Pb2HfTiO6 (Amm2) by MACE-MPA-0 (machine-learned potential) => minimum optical phonon frequency ω_min at the Γ point (imaginary modes negative) -66.14 cm^-1
Au6AsPO8 (P23) by SevenNet-0 (machine-learned potential) => formation energy -0.48 eV per atom